Formula  Space group  System  Method  Remark  Result
gaseous Al(CH3CH(CH2)CH3)2(CH3)  -  10 Pa in 100 Pa of N2  unimolecular rate theory on ωB97M-V//PBE0-D3(BJ)  this method missed its lab check on main-group rates  log10 of the total one-step unimolecular decomposition rate in s⁻¹ (100 °C) -2.7; log10 of the total one-step unimolecular decomposition rate in s⁻¹ (200 °C) 0.6; log10 of the total one-step unimolecular decomposition rate in s⁻¹ (300 °C) 2.8; log10 of the total one-step unimolecular decomposition rate in s⁻¹ (400 °C) 4.3; temperature at which the total one-step unimolecular decomposition rate reaches 0.01 s⁻¹ 120 °C
an extra Rh atom in fluorosilicate glass (SiOF) with 7% F  -  mean over cells' lowest sites  PBEsol on r2SCAN geometries  not checked against measurements; the glass is a bond-switching model; inside a band  transition level above valence band (+3/+2) -1.42 eV
F on O's site in a stack of monoclinic HfO2(010) between Pt(111) electrodes  -  2.4 Å from the electrode's outer plane at interface 1, at a site bonded to 2 Hf + 1 Pt, 9.4×10¹³ per cm²  DFT (r2SCAN)  one site in one model; not checked against measurements  formation energy at the electrode's Fermi level (against F2 molecules and O2 molecules) -1.16 eV
ScAl3  Pm-3m  freestanding 3.07-nm-thick (111)-oriented thin film, 13 atomic layers, with 3.5 H atoms/nm² adsorbed in an ordered layer on the top face  DFT (r2SCAN)  not checked against measurements  adsorption energy per H atom (against ½ H2, negative if bound, without zero-point energy) -0.43 eV
SiF3-OB(OH)2 + HF2⁻ reaction in water (Si–O cleavage, borosilicate glass cluster model)  -  3 further explicit waters, etchant at 1 mol/L, associative path  ωB97M-V/SMD//B3LYP-D4  this method missed its lab check  gas-phase electronic part of the Gibbs energy barrier at 25 °C 43.3 kJ/mol; continuum solvation part of the Gibbs energy barrier at 25 °C -23.5 kJ/mol; zero-point part of the Gibbs energy barrier at 25 °C -1.9 kJ/mol; thermal enthalpy part of the Gibbs energy barrier at 25 °C -0.7 kJ/mol; entropic (-TΔS) part of the Gibbs energy barrier at 25 °C 2.2 kJ/mol
reaction Ru(cod)(CO)3(g) + 8 (CH3)2NNH2(g) → Ru(s) + 8 CH3NCH2(g) + 8 HCN(g) + 3 CO(g) + 14 H2(g)  -  cod: 1,5-cyclooctadiene  ωB97M(2) with measured sublimation enthalpies  the same calculation in ωB97M-V missed its lab check  reaction enthalpy at 298 K 12.54 eV
Si3N4(0001) (β phase, NH2: 6.0 nm⁻², NH: 6.0 nm⁻²)  -  N atom (in C6H18N3Sn; bonded to 2 C and Sn; accepting an H bond from N; one of 3 alike) of the adsorbed product of the step N-H* + Sn(NMe2)4 → N-Sn(NMe2)3* + HNMe2, coverage 0.67 per nm²  PBEsol ΔSCF on r2SCAN+rVV10 geometries  its lab check passed, but had no case like this; the product may have lower forms  core-level N 1s binding energy (from the vacuum level of the adsorbate-free surface, calibrated to one measured line) 402.54 eV; core-level N 1s binding-energy shift (relative to the substrate's own line) 1.99 eV
bare Mo(110)  -  reaction MoO2Cl2 → MoO2Cl* + Cl* at a full inhibitor layer of 2,2,6,6-tetramethyl-3,5-heptanedione (enol) (bound by Hthd → C11H19O2* + ½ H2; 1.3 per nm²), less one molecule per cell,, 1.54 nm² cell, gas at 10 Pa  transition-state theory on rev-vdW-DF2//r2SCAN+rVV10  not checked against measurements; an upper limit; with estimated vibrations  log10 of the reaction probability per collision (400 °C) 0.0
RhSi  Pnma  H trapped at a vacancy of Si, H next to 3 Rh  DFT (r2SCAN)  -  vibrational energy ħω of H in the fixed host (lowest of three modes) 87 meV; vibrational energy ħω of H in the fixed host (middle of three modes) 93 meV; vibrational energy ħω of H in the fixed host (highest of three modes) 141 meV
Si(100)-(2×1), with one OH and one H on each dimer, and every OH on the same side of the row  -  band of the Mo-Cl stretch of Cl bonded to Mo (mixed with the skeletal bend at Mo bonded to Cl and three O; one mode per cell) at the reacting site after the step O-H* + MoO2Cl2 → O-MoO2Cl* + HCl, 1.2 nm² cell  DFT-PBEsol  not checked against measurements; the product may have lower forms; rough, from few k-points  infrared intensity (per cell, summed over both in-plane directions) 69 km/mol
α-cristobalite SiO2(101) with 4.9 single silanols per nm²  -  etch step (*CH2)(*O)2SiF + HF(g) + HF(g) → (*CH2)(*O)SiF2 + *OH + HF(g) (HF breaking the Si-O back bond, with a second HF as the proton's relay; CH2 in place of one of the site's O neighbours), 1.63 nm² cell  HSE06-D3(BJ)//r2SCAN+rVV10  r2SCAN+rVV10 missed its lab check on barriers; a higher saddle may lie on the way  activation barrier (from the adsorbed state) 1.83 eV; transition-state energy (relative to the separated reactants) 0.56 eV; reverse barrier (from the adsorbed products) 0.84 eV
ZrO2 in the polar orthorhombic Pca2_1 structure with Gd replacing 6.25% and Ce replacing 3.12% of the cations, charge-balanced by vacancies on 1.56% of the O sites  -  stress-free, one quasi-random Zr29Gd2CeO63 cell, uniform polarization reversal with the polar and spacer layers swapping roles  DFT-PBEsol  the same calculation in r2SCAN+rVV10 missed its lab check; real films switch at far lower fields  intrinsic coercive field from the path's steepest slope (forward) 6.7 MV/cm; intrinsic coercive field from the path's steepest slope (backward) 4.0 MV/cm
non-crystalline In–Ga–Zn oxide with [In]:[Ga]:[Zn] = 3:1:1  -  O atom (bonded to 2 In and 1 Ga; 2.87 Å from the defect) at an O vacancy holding one H (charge +1; as H on metal; the missing O was bonded to 2 In and 2 Zn; nearest metals Zn at 2.0 Å, In at 2.1 Å, In at 2.4 Å, Zn at 2.6 Å and Zn at 3.1 Å)  DFT (r2SCAN)  such values missed their lab check; a learned potential made the glass  quadrupole coupling C_Q of ¹⁷O 1.94 MHz; field-gradient asymmetry η 0.48
Ta  Im-3m  under a constant hydrostatic tension of 2 GPa, in tension along [111], other stresses relaxed, stress and strain counted from the hydrostatic state  DFT-PBEsol  not checked against measurements; in r2SCAN an instability sets in before the peak  ideal tensile strength (first peak of the true stress) 29.0 GPa; engineering tensile strain at the peak stress 35 %
C vacancy near the interface of SiO2 on 4H-SiC(11-20)  -  5.3 Å into the 4H-SiC from interface 2, at a site bonded to 4 Si  DFT (r2SCAN)  one site in one model; the same calculation in HSE06 missed its lab check  effective correlation energy U (charge +1) 0.19 eV; effective correlation energy U (charge 0) 1.03 eV; effective correlation energy U (charge -1) 0.03 eV
non-crystalline In–Ga–Zn oxide with [In]:[Ga]:[Zn] = 2:1:2  -  O atom (bonded to 1 In, 1 Ga and 2 Zn; 2.85 Å from the defect) at interstitial H (charge +1; as a hydroxyl; nearest metals Zn at 2.4 Å, In at 2.5 Å, Ga at 2.5 Å, Ga at 2.5 Å and Zn at 2.6 Å)  DFT (r2SCAN)  not checked against measurements; a learned potential made the glass; without the cell's charged background, about 0.2 eV higher per unit of positive charge; with the core hole its sign may differ  initial-state O 1s binding-energy shift (relative to its element's mean in the defect-free film) 0.26 eV; initial-state O 1s binding-energy shift (relative to the same atom without the defect) 0.02 eV
gas-phase reaction Ru(cod)(CO)3 → Ru(cod)(CO)2 + CO  -  cod: 1,5-cyclooctadiene  r2SCAN-D4//PBE0-D3(BJ)  the same calculation in ωB97M-V missed its lab check  reaction enthalpy at 298 K 150.0 kJ/mol
rock salt Al0.75Sc0.25N with In on 8.33% of the cation sites  -  stress-free, one quasi-random Al32Sc12In4N48 cell  r2SCAN+rVV10  -  effective coordination number of N 5.7; mean bond length of N 2.099 Å
atomic O adsorbed on bare MgO(100)  -  coverage 0.71 per nm²  r2SCAN+rVV10  -  deformation energy of the surface 0.70 eV; interaction energy of the deformed adsorbate and surface -2.87 eV; nonlocal dispersion term of the adsorption energy -0.08 eV; zero-point energy change on adsorption 0.08 eV; highest harmonic wavenumber of the adsorbate 895 cm-1
fluorinated anatase TiO2(101), with 10.3 F per nm²  -  ligand transfer F* + Si(CH3)4 → CH3* + SiF(CH3)3, which hands CH3 to a top Ti atom (originally bonded to 4 O and 2 F), 1.16 nm² cell  rev-vdW-DF2//r2SCAN+rVV10  r2SCAN+rVV10 missed its lab check on barriers  activation barrier (from the adsorbed state) 2.00 eV; transition-state energy (relative to the separated reactants) 1.71 eV; reverse barrier (from the adsorbed products) 1.64 eV; overall barrier (largest rise from any state to a later one, desorption included) 2.00 eV
a-InZnO (In:Zn = 1:5)  -  In atom (bonded to 5 O; to 6 O without the defect; 3.34 Å from the defect) at interstitial H (charge -1; as a hydroxyl; nearest metals Zn at 2.4 Å, Zn at 2.5 Å, Zn at 2.5 Å, Zn at 2.5 Å and Zn at 2.6 Å)  HSE06 on r2SCAN geometries  such values missed their lab check, which had only other elements; a learned potential made the glass; it may ionize in a larger cell; metals trap two of the electrons, and in HSE06 such forms are almost never as stable as charge +1  quadrupole coupling C_Q of ¹¹⁵In 126 MHz
orthorhombic antipolar Hf0.5Zr0.5O2 (space group No. 61, Pbca) containing erbium on 12.5% of its cation sites and charge-balancing oxygen vacancies on 3.12% of its O sites  -  stress-free, one quasi-random Hf14Zr14Er4O62 cell  r2SCAN+rVV10  not checked against measurements; 4f levels left out  computed band gap (counting any defect levels) 4.2 eV
Chevrel-type Mo6CdS8  -  r2SCAN structure  r2SCAN+SOC + Boltzmann transport with a constant mean free path  not checked against measurements  transverse orbital magnetoresistance Δρ/ρ (averaged over three axes, with field times mean free path at 100 T nm) 1.1 %; transverse orbital magnetoresistance Δρ/ρ (averaged over three axes, with field times mean free path at 1000 T nm) 33 %; longitudinal orbital magnetoresistance Δρ/ρ (averaged over three axes, with field times mean free path at 100 T nm) 0.70 %; longitudinal orbital magnetoresistance Δρ/ρ (averaged over three axes, with field times mean free path at 1000 T nm) 19 %
layer of adsorbed CO on aluminum-terminated Al3Ta (110)  -  1.4 nm² cell  rev-vdW-DF2  -  work function (0.7 per nm²) 4.21 eV; mean Bader charge per adsorbate (0.7 per nm²) -0.73 e; work function (2.2 per nm²) 4.60 eV; mean Bader charge per adsorbate (2.2 per nm²) -0.74 e; work function (4.3 per nm²) 5.21 eV; mean Bader charge per adsorbate (4.3 per nm²) -0.82 e